[DFT-r2SCAN] missing As atom near the Al2O3/In0.5Ga0.5As(001) interface, As-terminated on the In0.5Ga0.5As side, 3.8 Å into the In0.5Ga0.5As from interface 1, the upper As-terminated (001) face of In0.5Ga0.5As against Al2O3, at a site bonded to 2 Ga + 2 In, Fermi level at the VBM of In0.5Ga0.5As, against grey As (remark: one site in one model; includes a wider rearrangement of the stack; not checked against measurements): ΔEf, charge state +1 = 2.35 eV, ΔEf, charge state 0 = 2.69 eV
[rev-vdW-DF2] AlH(CH3O) adsorbed on Al-terminated D023-ZrAl3(110) (remark: this method missed its lab check): reaction energy to form it from solid aluminum and gaseous CH4, H2O and H2 = -0.86 eV
[HSE06 (relaxed in HSE06)] substitutional nitrogen impurity (N_O) in an amorphous oxide of Ga and Zn in the atomic ratio 1:1, mean over sites, Fermi level at the conduction band minimum, against ½N2 and ½O2 (remark: a learned potential made the glass; not checked against measurements, and a related check on crystals missed): ΔEf (charge +1) = 6.21 eV, ΔEf (charge 0) = 4.61 eV, ΔEf (charge -1) = 3.36 eV
[rev-vdW-DF2] SiH3SiH2SiH2 adsorbed on I-precovered (5.9 nm⁻²) Si-terminated Mo3Si(110), 1.35 nm² cell (remark: this method missed its lab check on clean surfaces): E_form using SiH4 gas and H2 gas as references = 0.22 eV
[optB88-vdW//rev-vdW-DF2] CH3CCH2 adsorbed on the Hf/N-terminated HfN(100) surface (remark: the same calculation in rev-vdW-DF2 missed its lab check): E_form using CH4 gas and H2 gas as references = 2.27 eV
[DFT-r2SCAN] Al_Zr point defect close to the interface of amorphous ZrO2 on amorphous Al2O3, 0.7 Å into the amorphous ZrO2 from interface 1, at a site bonded to 7 O, Fermi level at the VBM of amorphous ZrO2, against fcc Al and hcp Zr (remark: one site in one model; includes a wider rearrangement of the stack; not checked against measurements): ΔEf, charge state +1 = 2.53 eV, ΔEf, charge state -1 = 3.52 eV
[DFT-HSE06] Zn_Hf point defect close to the interface of amorphous HfO2 on amorphous InGa3Zn2O8, 1.0 Å into the amorphous HfO2 from interface 1, at a site bonded to 5 O, Fermi level at the VBM of amorphous InGa3Zn2O8, against hcp Zn and hcp Hf (remark: one site in one model; not converged with the cell's size; a hybrid's energy for a metal is a doubtful reference; not checked against measurements): ΔEf, charge state -2 = 12.47 eV
[DFT-r2SCAN] an O vacancy near the interface of amorphous La2O3 on amorphous HfO2, 1.3 Å into the amorphous HfO2 from interface 1, at a site bonded to 3 Hf + 1 La, Fermi level at the VBM of amorphous La2O3, against O2 molecules (remark: one site in one model; a nearby site is lower; a lower state of another sort isn't counted; includes a wider rearrangement of the stack; not checked against measurements): ΔEf, charge state +1 = 3.98 eV
[RPBE//rev-vdW-DF2] Al(CH3) adsorbed on Al/Cu-terminated θ-CuAl2(101) (remark: the same calculation in rev-vdW-DF2 missed its lab check): E_form (ref. Al(s), CH4(g), H2(g)) = 0.39 eV
[optB88-vdW//rev-vdW-DF2] Al(CH3)2 adsorbed on the N(CH3)2-precovered Al-terminated Al3Ti(110) surface (3.6 N(CH3)2/nm²), 1.4 nm² cell (remark: the same calculation in rev-vdW-DF2 missed its lab check on clean surfaces; the layer rearranges into a higher form than its reference, and a lower one may exist; an adsorbed state may be short-lived): E_form (ref. Al(s), CH4(g), H2(g)) = 0.71 eV, ΔE_ads relative to the clean surface (positive = weaker adsorption) = 0.37 eV
[r2SCAN+rVV10] sulfur on the oxygen site near the a-HfO2/1L-WS2 interface, 3.0 Å into the amorphous HfO2 from interface 1, at a site bonded to 3 Hf, Fermi level at the VBM of monolayer WS2, against orthorhombic S8 and O2 molecules (remark: one site in one model; not checked against measurements): ΔEf, charge state 0 = 4.25 eV
[HISS] extra O atom at an interstitial site near the amorphous HfO2/amorphous InGaZn4O7 interface, 0.1 Å into the amorphous HfO2 from interface 2, bonded to 1 O at charge +2, bonded to 2 Hf + 1 In at charge -2, Fermi level at the VBM of amorphous InGaZn4O7, against O2 molecules (remark: one site in one model; not checked against measurements): ΔEf, charge state +2 = -2.68 eV, ΔEf, charge state +1 = -1.40 eV, ΔEf, charge state 0 = 0.63 eV
[DFT-r2SCAN] substitutional Al on the Si site near the interface of SiO2 on the polar faces of Al0.25Ga0.75N, 1.7 Å into the amorphous SiO2 from interface 1, the metal face, (0001), of Al0.25Ga0.75N against SiO2, at a site bonded to 4 O, Fermi level at the VBM of Al0.25Ga0.75N, against fcc Al and Si (remark: one site in one model; not checked against measurements): ΔEf, charge state +1 = 2.22 eV, ΔEf, charge state 0 = 2.08 eV, ΔEf, charge state -1 = 2.57 eV
[HISS] Si vacancy near the interface of a HfO2/SiO2 stack on Si(110), 2.8 Å into the Si from interface 1, the upper (110) face of Si against SiO2, at a site bonded to 4 Si, Fermi level at the VBM of Si, against Si (remark: one site in one model; includes a wider rearrangement of the stack; not converged with the cell's size; not checked against measurements): ΔEf, charge state +2 = 2.69 eV
[optB88-vdW//rev-vdW-DF2] CH2 adsorbed on O-precovered Ru(0001) with 11.8 O atoms per nm², 1.02 nm² cell (remark: the same calculation in rev-vdW-DF2 missed its lab check on clean surfaces): E_form using CH4 gas and H2 gas as references = 1.37 eV, ΔE_ads relative to the clean surface (positive = weaker adsorption) = 0.86 eV
[DFT-HSE06] interstitial H near the interface of amorphous HfO2 on amorphous Al2O3, 5.8 Å into the amorphous HfO2 from interface 1, bonded to 1 O at charge +1, bonded to 3 Hf at charge -1, Fermi level at the VBM of amorphous HfO2, against H2 molecules (remark: one site in one model; the H stays a proton, with its electrons on the stack's own atoms; not checked against measurements): ΔEf, charge state 0 = 1.42 eV
[HISS] extra O atom at an interstitial site near the amorphous Al2O3/amorphous In3GaZn2O8 interface, 3.4 Å into the amorphous In3GaZn2O8 from interface 2, bonded to 1 In + 1 O + 1 Zn at charge 0, bonded to 1 In + 2 Zn at charge -2, Fermi level at the VBM of amorphous In3GaZn2O8, against O2 molecules (remark: one site in one model; not checked against measurements): ΔEf, charge state 0 = 0.40 eV, ΔEf, charge state -1 = 2.87 eV
[rev-vdW-DF2] atomic H adsorbed on Si-terminated MnP-type RhSi(011) (axes b < a < c) precovered with 4.4 PF3 per nm², 1.58 nm² cell (remark: this method missed its lab check on clean surfaces): formation energy referenced to gas-phase H2 = -0.28 eV, ΔE_ads relative to the clean surface (positive = weaker adsorption) = 0.01 eV
[rev-vdW-DF2] cyclo[C(CH3)CCCHCH(O)] adsorbed on Ir(100) (remark: this method missed its lab check): formation energy E_f with respect to gaseous CH4, H2O and H2 = 5.82 eV
[HISS] extra H atom at an interstitial site near the amorphous Al2O3/amorphous Si3N4 interface, 2.4 Å into the amorphous Si3N4 from interface 2, bonded to 1 N at charge +1, bonded to 1 Si at charge -1, Fermi level at the VBM of amorphous Si3N4, against H2 molecules (remark: one site in one model; not converged with the cell's size; not checked against measurements): ΔEf, charge state 0 = 1.25 eV, ΔEf, charge state -1 = 2.28 eV
[HISS] an O vacancy near the interface of Al2O3 on As-terminated GaAs(001), 4.0 Å into the amorphous Al2O3 from interface 1, the upper As-terminated (001) face of GaAs against Al2O3, at a site bonded to 3 Al, Fermi level at the VBM of GaAs, against O2 molecules (remark: one site in one model; not converged with the cell's size; not checked against measurements): ΔEf, charge state +1 = 5.52 eV, ΔEf, charge state 0 = 5.21 eV
[DFT-HSE06] extra H atom at an interstitial site near the amorphous La2O3/amorphous SiO2 interface, 3.0 Å into the amorphous La2O3 from interface 2, bonded to 1 La + 1 O at charge +1, bonded to 3 La at charge -1, Fermi level at the VBM of amorphous La2O3, against H2 molecules (remark: one site in one model; the H stays a proton, with its electrons on the stack's own atoms; not converged with the cell's size; not checked against measurements): ΔEf, charge state 0 = 1.39 eV
[DFT-r2SCAN] As on Si's site near the interface of pseudomorphic Si0.75Ge0.25 on Si(001), 2.1 Å into the Si0.75Ge0.25 from interface 1, at a site bonded to 4 Si, Fermi level at the VBM of Si0.75Ge0.25, against grey As and Si (remark: one site in one model; not checked against measurements): ΔEf, charge state +1 = 0.01 eV
[HISS] near-interface V_Si in a SiO2/Si0.75Ge0.25(110) stack (Si0.75Ge0.25 strained to Si), 2.9 Å into the Si0.75Ge0.25 from interface 1, at a site bonded to 2 Ge + 2 Si, Fermi level at the VBM of Si0.75Ge0.25, against Si (remark: one site in one model; not checked against measurements): ΔEf, charge state -2 = 5.35 eV